amorphous InGaZnO4 of low density (5.24 g/cm³), O atom (bonded to 3 In and 1 Ga; 3.86 Å from the defect) at interstitial H (charge +1; as a hydroxyl; nearest metals Zn at 2.5 Å, Zn at 2.5 Å, In at 2.8 Å, In at 2.8 Å and Ga at 2.9 Å) by HSE06 on r2SCAN geometries (remark: such values missed their lab check; a learned potential made the glass; includes a lasting rearrangement of the glass) => ¹⁷O quadrupolar coupling constant C_Q 2.77 MHz